Simulation summary

| compound | space group | system | theory | remark | calculated widest gap near the Fermi level [eV] | calculated gap between filled and empty levels [eV] |
|---|---|---|---|---|---|---|
| In2F3 | P-1 | Br at the F position (site 3 of 3), 1/18 substitution | PBEsol0 | doubtful: it relaxed to a cell whose proportions differ from the given one's by over 8% | 2.410 | 2.410 |
| Hg3Zn5S4Se4 | Pm | neutral Se vacancy defect (site 2 of 4), 32-atom supercell | HSE06 | - | 1.939 | 1.939 |
| FrKAg2Te2 | P-3m1 | S substituting for Te, 1 in 8 | HSE06 | - | 1.137 | 1.137 |
| Cd3Hg3S2Te4 | Pm | Cl at the Te position (site 2 of 4), 1/8 substitution | HSE06 | - | 0.311 | 0.000 |